First-principles data

With rev-vdW-DF2, we obtain for the band of the bend of SiH bonded to two Si and Sn (the lower in wavenumber of 2 such; one mode per cell) at the reacting site after the step SiH4(g) → SiH3* + H* (at the two atoms of one dimer (bare Si and bare Sn)) on clean Si(001)-(2×1) surface (cell covering 2.4 square nanometres) (remark: the product may have lower forms) a harmonic normal-mode frequency of 546 cm⁻¹.

With PBEsol at r2SCAN's lattice, we obtain for B_{Si}–Al_{Si} in α-quartz SiO2 (space group P3221) (charge -1, C1 symmetry, local vibrational mode: the only one, in a phonon gap) (remark: its lab check passed, but had no case like this; may lie within the host's longitudinal optical band) a mode frequency (harmonic) of 854 cm⁻¹.

Calculations on gaseous YFCl2⁺ (doublet, cation of: dichlorofluoroyttrium) with ωB97X-D3(BJ) yield a harmonic wave number ν̃ of vibration 1 of 6 in order of increasing energy of 87 cm⁻¹, a harmonic wave number ν̃ of vibration 2 of 6 in order of increasing energy of 97 cm⁻¹, a harmonic wave number ν̃ of vibration 3 of 6 in order of increasing energy of 214 cm⁻¹, a harmonic wave number ν̃ of vibration 4 of 6 in order of increasing energy of 265 cm⁻¹, a harmonic wave number ν̃ of vibration 5 of 6 in order of increasing energy of 370 cm⁻¹ and a harmonic wave number ν̃ of vibration 6 of 6 in order of increasing energy of 676 cm⁻¹.

With GGA-PBEsol, we obtain for the band of the N-H stretch of hydrogen-bonded NH bonded to Hf and Si (one mode per cell) at the reacting site after the step N-H* + HfCp(NMe2)3 → N-Hf(C5H5)(NMe2)2* + HNMe2 on β-Si3N4(0001) covered with NH2 (6.0 nm⁻²) and NH (6.0 nm⁻²) (cell covering 1.5 square nanometres) (remark: such values missed their lab check in r2SCAN+rVV10; the product may have lower forms) a harmonic normal-mode frequency of 3172 cm⁻¹.

With r2SCAN+rVV10, we obtain for the band of the antisymmetric N-H stretch of NH2 bonded to N and Ru (one mode per cell) at the reacting site after the step N2H4 → NHNH2* + H* (N2H4 dissociates at a bond to H) on bare Ru(0001) (1.0 nm² cell) (remark: such values missed their lab check in r2SCAN+rVV10; the product may have lower forms) a harmonic normal-mode frequency of 3445 cm⁻¹, an anharmonic wavenumber estimated from a Morse potential of 3273 cm⁻¹ and a harmonic wavenumber with deuterium substituted for hydrogen of 2547 cm⁻¹.

With r²SCAN, we obtain for Zn_{Al}–C_{Al} in alpha-Al2O3 (charge 0, C1 symmetry, local vibrational mode: the highest of 3) (remark: its lab check passed, but had no case like this) a mode frequency (harmonic) of 1475 cm⁻¹, a harmonic frequency with ¹³C substituted for ¹²C at the defect C atom of 1432 cm⁻¹ and a harmonic frequency ω with an O atom 1.27 Å away from the defect's C labeled as ¹⁸O instead of ¹⁶O of 1460 cm⁻¹.

With RPBE at r2SCAN's lattice, we obtain for Sr_{Hf}–N_{O} in m-HfO2 (charge +3, at a 3-fold site of O, C1 symmetry, local vibrational mode: the 2nd highest of 2, mainly a stretch of O-N) (remark: its lab check passed, but had no case like this) a mode frequency (harmonic) of 1115 cm⁻¹.

With r²SCAN, we obtain for Li on Ga's site next to interstitial Li in wurtzite GaN (space group P63mc) (charge -1, Cs symmetry, local vibrational mode: the 7th highest of 9 found about its light atoms, mostly of atoms other than the defect's Li and Li, in a phonon gap) (remark: its lab check passed, but had no case like this; further local modes may be missing) a mode frequency (harmonic) of 454 cm⁻¹, a harmonic wavenumber (⁶Li in place of ⁷Li at both of the defect's Li) of 456 cm-1 and a harmonic LVM frequency for ¹⁵N instead of ¹⁴N at one nitrogen located 1.90 Å from the defect lithium of 446 cm⁻¹.

Calculations on the band of the symmetric Ge-H stretch of GeH3 bonded to Si (one mode per cell) at the reacting site after the step GeH4(g) → GeH3* + H* (at the two atoms of one dimer (bare Si and bare Si)) on clean Si0.5Ge0.5(001)-2×1 (cell covering 2.5 square nanometres) with r2SCAN+rVV10 (remark: the product may have lower forms) yield a harmonic normal-mode frequency of 2111 cm⁻¹, an anharmonic wavenumber estimated from a Morse potential of 2033 cm⁻¹ and a harmonic wavenumber with deuterium substituted for hydrogen of 1497 cm⁻¹.

With rev-vdW-DF2, we obtain for the band of the symmetric N-H stretch of weakly hydrogen-bonded NH2 bonded to Al and Hf (one mode per cell) at the reacting site after the step N-H* + Hf(NMe2)4 → N-Hf(NMe2)3* + HNMe2 on AlN(10-10) fully covered with Al–NH2 and N–H groups (one adsorbate per top-layer Al or N) (cell covering 0.9 square nanometres) (remark: the product may have lower forms) a harmonic normal-mode frequency of 3252 cm⁻¹.

Calculations on the band of the Ge-Si stretch of SiH2 bonded to C and Ge (one mode per cell) at the reacting site after the step SiH3CH3(g) → SiH2CH3* + H* (at two bonded surface atoms (bare Ge and bare Ge)) on otherwise H-covered Ge(110) (1.4 nm² cell) with r2SCAN+rVV10 (remark: the product may have lower forms) yield a harmonic normal-mode frequency of 338 cm⁻¹ and a harmonic wavenumber with deuterium substituted for hydrogen of 324 cm⁻¹.

Calculations on H_{i}–B_{C} in cubic diamond (C) (charge 0, C1 but nearly Cs symmetry, local vibrational mode: the 2nd highest of 3) with r²SCAN yield a mode frequency (harmonic) of 2220 cm⁻¹, a harmonic wavenumber with deuterium substituted for the hydrogen atom of the defect of 1711 cm⁻¹, an ω_harm (defect B: ¹¹B → ¹⁰B) of 2227 cm⁻¹ and a harmonic vibrational frequency with carbon-13 substituted for carbon-12 at a neighbouring site 1.13 Å from the defect's hydrogen atom of 2211 cm⁻¹.

Calculations on gaseous NbO2 (name: niobium dioxide) with ωB97X-D3(BJ) yield a harmonic wave number ν̃ of vibration 1 of 3 in order of increasing energy of 354 cm⁻¹, a harmonic wave number ν̃ of vibration 2 of 3 in order of increasing energy of 996 cm⁻¹ and a harmonic wave number ν̃ of vibration 3 of 3 in order of increasing energy of 1050 cm⁻¹.

With HSE06 at r2SCAN's lattice, we obtain for Va_{Ga}–N_{O} in β-Ga2O3 (space group C2/m) (charge +4, at a 4-fold site of Ga and a 4-fold site of O, C1 but nearly Cs symmetry, local vibrational mode: the 3rd highest of 3, mostly of atoms other than the defect's N) (remark: its lab check passed, but had no case like this) a mode frequency (harmonic) of 1147 cm⁻¹.

Calculations on the band of the symmetric C-H stretch of CH3 bonded to Si (3 modes per cell) at the reacting site after the step O-H* + SiMe3(NMe2) → O-SiMe3* + HNMe2 on (0001)-oriented SiC (4H polytype) with one OH bonded to each uppermost silicon atom (cell covering 1.0 square nanometres) with GGA-PBEsol (remark: an idealized termination; the product may have lower forms) yield a harmonic band position averaged over modes with intensities as weights of 2956 cm⁻¹.